Calculated properties

PET-MAD-S 1.6 (machine-learned potential) run on orthorhombic Ag2H2Pt (Immm), -0.75% uniaxial strain along [010] finished: strain-induced change in total energy = 0.091 meV/atom, σ_uniaxial (tensile > 0) = -0.317 GPa
WC run on CaPbO3 (Pm-3m) finished: theoretical band-gap energy = 0.00 eV
GW (G0W0@PBE) run on alpha-AlLiO2, +2.4% uniaxial strain along [1-100], other dimensions held finished: theoretical band-gap energy = 8.44 eV
DFT-LDA run on monoclinic Pb2S2SeZn (Cm) finished: average electron effective mass = 0.20 mₑ
GFN1-xTB (tight binding) run on 3C-CSi, +1.2% uniaxial strain along [001] finished: strain-induced change in total energy = 1.243 meV/atom, σ_uniaxial (tensile > 0) = 2.956 GPa
PW91 run on CoCrGe2 (P21) finished: magnetic moment = 0.22 Bohr magnetons per atom
DFT (PBE) run on RuCo2 (C2/m) finished: ρ = 10.18 g/cm3, mean distance to the closest neighbouring atom = 2.517 angstrom, a = 11.08 angstrom, cell parameter along the b axis = 2.585 angstrom, c lattice constant = 5.114 angstrom, β (conventional cell) = 102.8 °
PW91 run on CoSi2 (I4/mmm) finished: B_0 = 166 GPa [lab value: CoSi2 (Fm-3m): bulk modulus 158 GPa (298 K, 660 Å film on Si(100), from fitted C11 and C12, Brillouin scattering)]